amorphous Al61Mg39 oxynitride with 47% N was studied in r2SCAN+rVV10 (remark: a learned potential made the glass), where its mass per unit volume equals 2.956 g/cm3, its Young's modulus (Y) equals 163 GPa, its average cation CN equals 4.24, its average bond length d_avg equals 1.939 Å and its energy of formation ΔEf equals -2.16 eV/atom.

Within r2SCAN+rVV10, non-crystalline 48.1Ta2O5·51.9HfO2 (remark: a learned potential made the glass) is found to have a mass per unit volume of 8.003 g/cm3, a Young's modulus (Y) of 105 GPa, an average cation CN of 5.95, an average bond length d_avg of 2.020 Å and an energy of formation ΔEf of -3.24 eV/atom.

Within r2SCAN+rVV10, amorphous Ge35As30Se35 (remark: a learned potential made the glass) is found to have a mass per unit volume of 4.696 g/cm3, a Young's modulus (Y) of 30.5 GPa, an average number of nearest neighbors per atom of 2.99, an average bond length d_avg of 2.450 Å and an energy of formation ΔEf of -0.0493 eV/atom.

non-crystalline 30.8Al2O3·46.2SnO2·15.4In2O3·7.7Ga2O3 was studied in r2SCAN+rVV10 (remark: a learned potential made the glass), where its mass per unit volume equals 5.411 g/cm3, its Young's modulus (Y) equals 139 GPa, its average cation CN equals 5.20, its average bond length d_avg equals 1.978 Å and its energy of formation ΔEf equals -2.33 eV/atom.

Within r2SCAN+rVV10, non-crystalline 50La2O3·37Al2O3·13Ga2O3 (remark: a learned potential made the glass) is found to have a mass per unit volume of 5.095 g/cm3, a Young's modulus (Y) of 80.7 GPa, an average cation CN of 5.46, an average bond length d_avg of 2.229 Å and an energy of formation ΔEf of -3.34 eV/atom.

amorphous Fe46Co22B17Ta15 was studied in DFT (r2SCAN) (remark: a learned potential made the glass), where its mass per unit volume equals 9.829 g/cm3, its average number of nearest neighbors per atom equals 12.2, its average bond length d_avg equals 2.531 Å and its energy of formation ΔEf equals 0.0128 eV/atom.

Within r2SCAN+rVV10, non-crystalline 81SnO2·12.5In2O3·6.5Al2O3 (remark: a learned potential made the glass) is found to have a mass per unit volume of 6.421 g/cm3, a Young's modulus (Y) of 131 GPa, an average cation CN of 5.70, an average bond length d_avg of 2.062 Å and an energy of formation ΔEf of -1.89 eV/atom.

Within DFT (r2SCAN), a-Cu62W27Al11 (remark: a learned potential made the glass) is found to have a mass per unit volume of 11.45 g/cm3, an average number of nearest neighbors per atom of 12.3, an average bond length d_avg of 2.653 Å and an energy of formation ΔEf of 0.200 eV/atom.